Simulation summary

Crystal; Space group; Method; Mean atomic volume [Å^3/atom]
EuIr4In2Ge4; I-42m; r²SCAN; 19